First-principles data

formula; space group; theory; result
alpha-MnAs; -; r2SCAN meta-GGA; "current spin polarization P (majority minus minority) 53 %; ωp,min over all directions 4.95 eV; free-carrier plasma frequency along the direction where it is highest 5.52 eV; resistivity–MFP product 13.3 10⁻¹⁶ Ω m²; best-axis ρλ product 11.6 10⁻¹⁶ Ω m²; ρλ along the worst axis 14.3 10⁻¹⁶ Ω m²"
MAX-phase V2GaN; -; r2SCAN meta-GGA; "current spin polarization P (majority minus minority) 0.00 %; ωp,min over all directions 1.94 eV; free-carrier plasma frequency along the direction where it is highest 3.10 eV; resistivity–MFP product 15.0 10⁻¹⁶ Ω m²; best-axis ρλ product 12.3 10⁻¹⁶ Ω m²; ρλ along the worst axis 27.1 10⁻¹⁶ Ω m²"
In3Te2S2; No. 12; r2SCAN+rVV10; "current spin polarization P (majority minus minority) 0.00 %; root-mean-square band velocity at EF 7.16 10⁵ m/s; ωp,min over all directions 2.58 eV; resistivity–MFP product 32.0 10⁻¹⁶ Ω m²; best-axis ρλ product 24.9 10⁻¹⁶ Ω m²; ρλ along the worst axis 52.3 10⁻¹⁶ Ω m²"
TaCo3Ga2; No. 164; r2SCAN+rVV10; "current spin polarization P (majority minus minority) 91 %; root-mean-square band velocity at EF 3.18 10⁵ m/s; ωp,min over all directions 2.02 eV; resistivity–MFP product 40.7 10⁻¹⁶ Ω m²; best-axis ρλ product 39.7 10⁻¹⁶ Ω m²; ρλ along the worst axis 41.2 10⁻¹⁶ Ω m²"
KSrN4; I41/amd; r2SCAN+rVV10; "current spin polarization P (majority minus minority) 0.00 %; root-mean-square band velocity at EF 2.36 10⁵ m/s; ωp,min over all directions 1.71 eV; resistivity–MFP product 37.5 10⁻¹⁶ Ω m²; best-axis ρλ product 32.6 10⁻¹⁶ Ω m²; ρλ along the worst axis 40.6 10⁻¹⁶ Ω m²"
K2BaBi3O9; P-3m1; r2SCAN meta-GGA; "current spin polarization P (majority minus minority) 0.00 %; ωp,min over all directions 3.02 eV; free-carrier plasma frequency along the direction where it is highest 3.52 eV; resistivity–MFP product 49.3 10⁻¹⁶ Ω m²; best-axis ρλ product 45.2 10⁻¹⁶ Ω m²; ρλ along the worst axis 60.3 10⁻¹⁶ Ω m²"
Zr2ZnN; No. 194; r2SCAN meta-GGA; "current spin polarization P (majority minus minority) 0.00 %; ωp,min over all directions 2.64 eV; free-carrier plasma frequency along the direction where it is highest 4.21 eV; resistivity–MFP product 17.4 10⁻¹⁶ Ω m²; best-axis ρλ product 14.1 10⁻¹⁶ Ω m²; ρλ along the worst axis 32.0 10⁻¹⁶ Ω m²"
AgAuCd2; No. 225; r2SCAN meta-GGA; "current spin polarization P (majority minus minority) 0.00 %; ωp,min over all directions 8.75 eV; free-carrier plasma frequency along the direction where it is highest 8.75 eV; resistivity–MFP product 9.7 10⁻¹⁶ Ω m²; best-axis ρλ product 9.7 10⁻¹⁶ Ω m²; ρλ along the worst axis 9.7 10⁻¹⁶ Ω m²"
Ni3InGa2; No. 191; r2SCAN meta-GGA; "current spin polarization P (majority minus minority) 0.00 %; ωp,min over all directions 3.24 eV; free-carrier plasma frequency along the direction where it is highest 8.21 eV; resistivity–MFP product 11.6 10⁻¹⁶ Ω m²; best-axis ρλ product 5.8 10⁻¹⁶ Ω m²; ρλ along the worst axis 23.7 10⁻¹⁶ Ω m²"
Rb2Au3In; No. 51; r2SCAN meta-GGA; "current spin polarization P (majority minus minority) 0.00 %; ωp,min over all directions 1.99 eV; free-carrier plasma frequency along the direction where it is highest 2.05 eV; resistivity–MFP product 84.9 10⁻¹⁶ Ω m²; best-axis ρλ product 75.3 10⁻¹⁶ Ω m²; ρλ along the worst axis 94.7 10⁻¹⁶ Ω m²"
MoRu2; No. 63; r2SCAN meta-GGA; "current spin polarization P (majority minus minority) 0.00 %; ωp,min over all directions 4.67 eV; free-carrier plasma frequency along the direction where it is highest 6.66 eV; resistivity–MFP product 7.1 10⁻¹⁶ Ω m²; best-axis ρλ product 5.4 10⁻¹⁶ Ω m²; ρλ along the worst axis 9.8 10⁻¹⁶ Ω m²"
TaB; No. 63; r2SCAN meta-GGA; "current spin polarization P (majority minus minority) 0.00 %; ωp,min over all directions 4.40 eV; free-carrier plasma frequency along the direction where it is highest 5.48 eV; resistivity–MFP product 14.6 10⁻¹⁶ Ω m²; best-axis ρλ product 12.9 10⁻¹⁶ Ω m²; ρλ along the worst axis 19.3 10⁻¹⁶ Ω m²"
Pd2NbAl; No. 123; r2SCAN meta-GGA; "current spin polarization P (majority minus minority) 0.00 %; ωp,min over all directions 4.95 eV; free-carrier plasma frequency along the direction where it is highest 6.35 eV; resistivity–MFP product 9.1 10⁻¹⁶ Ω m²; best-axis ρλ product 7.7 10⁻¹⁶ Ω m²; ρλ along the worst axis 14.2 10⁻¹⁶ Ω m²"
Na6GaGe2; No. 166; r2SCAN+rVV10; "current spin polarization P (majority minus minority) 0.00 %; root-mean-square band velocity at EF 6.32 10⁵ m/s; ωp,min over all directions 1.83 eV; resistivity–MFP product 36.6 10⁻¹⁶ Ω m²; best-axis ρλ product 17.5 10⁻¹⁶ Ω m²; ρλ along the worst axis 80.3 10⁻¹⁶ Ω m²"
ZrGe2; Cmcm; r2SCAN meta-GGA; "current spin polarization P (majority minus minority) 0.00 %; ωp,min over all directions 2.16 eV; free-carrier plasma frequency along the direction where it is highest 4.08 eV; resistivity–MFP product 25.3 10⁻¹⁶ Ω m²; best-axis ρλ product 18.7 10⁻¹⁶ Ω m²; ρλ along the worst axis 56.0 10⁻¹⁶ Ω m²"
C15 HfW2; -; r2SCAN+rVV10; "current spin polarization P (majority minus minority) 0.00 %; root-mean-square band velocity at EF 6.56 10⁵ m/s; ωp,min over all directions 4.71 eV; resistivity–MFP product 15.8 10⁻¹⁶ Ω m²; best-axis ρλ product 15.8 10⁻¹⁶ Ω m²; ρλ along the worst axis 15.8 10⁻¹⁶ Ω m²"
BaPdGe; P213; r2SCAN meta-GGA; "current spin polarization P (majority minus minority) 0.00 %; ωp,min over all directions 2.15 eV; free-carrier plasma frequency along the direction where it is highest 2.15 eV; resistivity–MFP product 49.3 10⁻¹⁶ Ω m²; best-axis ρλ product 49.3 10⁻¹⁶ Ω m²; ρλ along the worst axis 49.3 10⁻¹⁶ Ω m²"
InSn2Te3; No. 164; r2SCAN meta-GGA; "current spin polarization P (majority minus minority) 0.00 %; ωp,min over all directions 3.60 eV; free-carrier plasma frequency along the direction where it is highest 4.14 eV; resistivity–MFP product 26.6 10⁻¹⁶ Ω m²; best-axis ρλ product 23.6 10⁻¹⁶ Ω m²; ρλ along the worst axis 28.3 10⁻¹⁶ Ω m²"
InGe2SbTe5; No. 156; r2SCAN+rVV10; "current spin polarization P (majority minus minority) 0.00 %; root-mean-square band velocity at EF 2.87 10⁵ m/s; ωp,min over all directions 1.48 eV; resistivity–MFP product 59.3 10⁻¹⁶ Ω m²; best-axis ρλ product 57.2 10⁻¹⁶ Ω m²; ρλ along the worst axis 64.1 10⁻¹⁶ Ω m²"
In3Se4; No. 166; r2SCAN+rVV10; "current spin polarization P (majority minus minority) 0.00 %; root-mean-square band velocity at EF 8.81 10⁵ m/s; ωp,min over all directions 1.21 eV; resistivity–MFP product 38.4 10⁻¹⁶ Ω m²; best-axis ρλ product 26.8 10⁻¹⁶ Ω m²; ρλ along the worst axis 276.9 10⁻¹⁶ Ω m²"
Th2Sb3Se; P4mm; r2SCAN meta-GGA; "current spin polarization P (majority minus minority) 0.00 %; ωp,min over all directions 0.88 eV; free-carrier plasma frequency along the direction where it is highest 5.58 eV; resistivity–MFP product 25.0 10⁻¹⁶ Ω m²; best-axis ρλ product 17.1 10⁻¹⁶ Ω m²; ρλ along the worst axis 328.1 10⁻¹⁶ Ω m²"
HfTaC2; R-3m; r2SCAN meta-GGA; "current spin polarization P (majority minus minority) 0.00 %; ωp,min over all directions 6.31 eV; free-carrier plasma frequency along the direction where it is highest 6.66 eV; resistivity–MFP product 10.2 10⁻¹⁶ Ω m²; best-axis ρλ product 9.5 10⁻¹⁶ Ω m²; ρλ along the worst axis 10.6 10⁻¹⁶ Ω m²"
Y2Zr2Rh; No. 139; r2SCAN meta-GGA; "current spin polarization P (majority minus minority) 17 %; ωp,min over all directions 3.24 eV; free-carrier plasma frequency along the direction where it is highest 3.59 eV; resistivity–MFP product 13.5 10⁻¹⁶ Ω m²; best-axis ρλ product 12.9 10⁻¹⁶ Ω m²; ρλ along the worst axis 15.0 10⁻¹⁶ Ω m²"
HfTi4N4; No. 87; r2SCAN meta-GGA; "current spin polarization P (majority minus minority) 0.00 %; ωp,min over all directions 3.84 eV; free-carrier plasma frequency along the direction where it is highest 4.48 eV; resistivity–MFP product 12.3 10⁻¹⁶ Ω m²; best-axis ρλ product 10.6 10⁻¹⁶ Ω m²; ρλ along the worst axis 13.5 10⁻¹⁶ Ω m²"
BaAu2Sn2; No. 129; r2SCAN+rVV10; "current spin polarization P (majority minus minority) 0.00 %; root-mean-square band velocity at EF 7.85 10⁵ m/s; ωp,min over all directions 3.67 eV; resistivity–MFP product 16.0 10⁻¹⁶ Ω m²; best-axis ρλ product 12.9 10⁻¹⁶ Ω m²; ρλ along the worst axis 30.6 10⁻¹⁶ Ω m²"
orthorhombic PdSi; -; r2SCAN meta-GGA; "current spin polarization P (majority minus minority) 0.00 %; ωp,min over all directions 4.98 eV; free-carrier plasma frequency along the direction where it is highest 6.02 eV; resistivity–MFP product 14.0 10⁻¹⁶ Ω m²; best-axis ρλ product 11.2 10⁻¹⁶ Ω m²; ρλ along the worst axis 16.8 10⁻¹⁶ Ω m²"
KSrNb2O6; No. 123; r2SCAN meta-GGA; "current spin polarization P (majority minus minority) 0.00 %; ωp,min over all directions 3.79 eV; free-carrier plasma frequency along the direction where it is highest 3.89 eV; resistivity–MFP product 21.0 10⁻¹⁶ Ω m²; best-axis ρλ product 20.3 10⁻¹⁶ Ω m²; ρλ along the worst axis 21.4 10⁻¹⁶ Ω m²"
ordered Hf0.25Zr0.75N; No. 221; r2SCAN meta-GGA; "current spin polarization P (majority minus minority) 0.00 %; ωp,min over all directions 8.80 eV; free-carrier plasma frequency along the direction where it is highest 8.80 eV; resistivity–MFP product 6.9 10⁻¹⁶ Ω m²; best-axis ρλ product 6.9 10⁻¹⁶ Ω m²; ρλ along the worst axis 6.9 10⁻¹⁶ Ω m²"
Mo2InN; No. 194; r2SCAN meta-GGA; "current spin polarization P (majority minus minority) 0.00 %; ωp,min over all directions 3.89 eV; free-carrier plasma frequency along the direction where it is highest 4.17 eV; resistivity–MFP product 14.0 10⁻¹⁶ Ω m²; best-axis ρλ product 13.5 10⁻¹⁶ Ω m²; ρλ along the worst axis 14.2 10⁻¹⁶ Ω m²"
Sr3In4Al2; No. 8; r2SCAN meta-GGA; "current spin polarization P (majority minus minority) 0.00 %; ωp,min over all directions 2.00 eV; free-carrier plasma frequency along the direction where it is highest 3.05 eV; resistivity–MFP product 42.5 10⁻¹⁶ Ω m²; best-axis ρλ product 32.3 10⁻¹⁶ Ω m²; ρλ along the worst axis 65.0 10⁻¹⁶ Ω m²"
NaNb2O4; Imm2; r2SCAN meta-GGA; "current spin polarization P (majority minus minority) -17 %; ωp,min over all directions 0.35 eV; free-carrier plasma frequency along the direction where it is highest 2.93 eV; resistivity–MFP product 23.2 10⁻¹⁶ Ω m²; best-axis ρλ product 15.6 10⁻¹⁶ Ω m²; ρλ along the worst axis 562.1 10⁻¹⁶ Ω m²"
TaSi2; I4/mmm; r2SCAN meta-GGA; "current spin polarization P (majority minus minority) 0.00 %; ωp,min over all directions 5.10 eV; free-carrier plasma frequency along the direction where it is highest 6.24 eV; resistivity–MFP product 12.8 10⁻¹⁶ Ω m²; best-axis ρλ product 11.7 10⁻¹⁶ Ω m²; ρλ along the worst axis 15.6 10⁻¹⁶ Ω m²"